* WSSe (space group #164), chlorine dopant on a selenium site, 1 in 8: MACE-MPA-0+D3(BJ) (machine-learned potential) substitution energy 0.12 eV
* SnGe2SeTe2 (space group P3m1), Ga substituting for Ge (3-fold site), 1 in 8: SCAN (remark: doubtful: it includes the strain energy of another functional's geometry) substitution energy -0.09 eV
* CdHgS2 (space group #115), gallium dopant on a cadmium site, 1 in 8: SevenNet-l3i5+D3(BJ) (machine-learned potential) substitution energy -0.24 eV
* SiSSe, arsenic dopant on a selenium site in a sheet, 1 in 12: GGA-PBE (remark: doubtful: it includes the strain energy of another functional's geometry) substitution energy 1.80 eV
* CsAg4Se3 (space group #123), nitrogen dopant on a selenium site (4-fold site), 1 in 12: LDA substitution energy 3.56 eV
* In2Ga2AlSb5 (space group #8), mercury dopant on an indium site (site 2 of 2), 1 in 6: LDA (remark: doubtful: it includes the strain energy of another functional's geometry) substitution energy 0.72 eV
* CuAu-I AlGaAs2, cadmium dopant on an aluminum site, 1 in 8: PET-OMat-S+D3(BJ) (machine-learned potential) substitution energy 1.22 eV
* WMoSeTe3 (space group P3m1), Bi substituting for Te (site 1 of 3), 1 in 12: LDA (remark: doubtful: it includes the strain energy of another functional's geometry) substitution energy 1.46 eV
* W3MoS4Te4 (space group #6), bromine dopant on a sulfur site (site 2 of 4), 1 in 8: r²SCAN (remark: doubtful: it includes the strain energy of another functional's geometry) substitution energy 0.84 eV
* Hf2NbTi5Si8 (space group #25), sodium dopant on a hafnium site (site 1 of 2), 1 in 4: PET-OMat-S (machine-learned potential) substitution energy 2.42 eV
* PbCdSSe (space group #160), indium dopant on a lead site, 1 in 7: PET-MAD-S 1.6 (machine-learned potential) substitution energy 0.62 eV
* ZrTiGe2O8 (space group #71), bismuth dopant on a germanium site, 1 in 6: PET-OMat-S (machine-learned potential) substitution energy 2.59 eV
* SnSi7 (space group #38), bismuth dopant on a tin site, 1 in 4: LDA substitution energy 0.96 eV
* GeSi7 (space group #160), phosphorus dopant on a germanium site, 1 in 4: PET-OMat-S (machine-learned potential) substitution energy 0.03 eV
* WVO4 (space group #187), arsenic dopant on an oxygen site (next to 3 W), 1 in 16: GGA-PBE (remark: doubtful: it includes the strain energy of another functional's geometry) substitution energy 4.16 eV
* AlGa3P4 (space group #215), cadmium dopant on an aluminum site, 1 in 4: r²SCAN (remark: doubtful: it includes the strain energy of another functional's geometry) substitution energy 2.14 eV